AlGa3Te2Se2, sheet; DFT-PBEsol; E_mix (reference: Al2TeSe and Ga2TeSe sheets of the same type): 10.82 meV atom⁻¹
Al4Ga2Te3Se3, sheet; HSEsol (remark: doubtful: it includes the strain energy of another functional's geometry); E_mix (reference: Al2TeSe and Ga2TeSe sheets of the same type): -8.612 meV atom⁻¹